Calculated properties

Within LDA, BaPtGaPbGe (space group Aem2) is found to have a density of states within about 0.4 eV of the Fermi level of 0.397 states/eV per atom.